First-principles data

DFT (r2SCAN) run on IrBaAs3 in I4mm, No. 107 finished: volume per atom = 21.4 A^3/atom
r²SCAN+rVV10 run on NbRaO3 in Pm-3m, No. 221 finished: volume per atom = 14.1 A^3/atom
DFT (r2SCAN) run on TlAsTeO6 in Imma, No. 74 finished: volume per atom = 13.1 A^3/atom
r²SCAN+rVV10 run on TaZrS in P4/nmm, No. 129 finished: volume per atom = 18.2 A^3/atom